Calculated properties

formula	symmetry	method	result	measured
Ca2LaZn4	Immm	DFT (r2SCAN)	lanthanum 5d occupation number per atom 2.9; EF-referenced center of mass of the occupied La 5d partial DOS -1.71 eV; lanthanum 4f occupation number per atom 0.2; EF-referenced center of mass of the occupied La 4f partial DOS -1.16 eV; zinc 3d occupation number per atom 10; EF-referenced center of mass of the occupied Zn 3d partial DOS -7.28 eV	-
BaCa2BiAs	P4mm	r2SCAN+rVV10	Vzz(Ba) -6.72 ×10²¹ V/m²; electric field gradient asymmetry η at the barium nucleus 0.00; magnitude of CQ(Ba) 38.4 MHz; highest nuclear quadrupole resonance frequency of barium 19.2 MHz; Vzz(Ca) -4.92 ×10²¹ V/m²; electric field gradient asymmetry η at the calcium nucleus 0.22	-
Sr6As3N	#14	r2SCAN+rVV10	m*_DOS (electrons) 0.20 m_0; effective density of states in the conduction band at 300 K 2.2e+18 cm⁻³; energy offset of the second conduction band from the first 0.61 eV; mh 2.3 m_0; hole DOS mass mdh 4.5 m_0; effective DOS Nv (T = 300 K) 2.4e+20 cm⁻³	-
Ba2GaBi4	#139	r2SCAN+rVV10	⟨V_Bader⟩(Ba) 28.7 Å^3; ⟨V_Bader⟩(Ga) 26.4 Å^3; ⟨V_Bader⟩(Bi) 41.0 Å^3	-
Co8RhSe8	#225	DFT (r2SCAN)	total magnetic moment per atom 0.00 μB per atom	-
GdInI	#164	r2SCAN+rVV10	Gd-projected spin moment magnitude from a calculation with spin-orbit coupling 7.10 μB	-
Zr2BBr2	#166	r2SCAN+rVV10	interband contribution to ε2 at 3 eV 4.0; interband contribution to ε2 at 5 eV 7.9	-
Mg2FeV3O11	#2	r2SCAN+U	modulus of elasticity in shear 45.3 GPa; tensile modulus 121 GPa; ν 0.34; volumetric mass density 3.49 g/cm³; bulk modulus under hydrostatic loading 124 GPa; universal anisotropy index (5G_V/GR + KV/KR − 6) 0.53	-
RaBrF	#129	r2SCAN+rVV10	ΔHf -3.40 eV atom⁻¹	-
Rb2Hf6O13	#12	r2SCAN+SOC	valence-band spin-splitting energy 0.00 meV; valence-band spin-splitting coefficient α 0.00 eV Å; magnitude of the conduction-band spin splitting 0.00 meV; conduction-band spin-splitting constant α 0.00 eV Å	-
PrSi2	#141	DFT (r2SCAN)	ΔHf -0.64 eV atom⁻¹	PrSi2 (phase not stated): formation enthalpy -184.5 kJ/mol
Rh6Pt	#12	DFT (r2SCAN)	R(450 nm) 77 %; R(550 nm) 82 %; R(633 nm) 83 %; R(650 nm) 83 %	-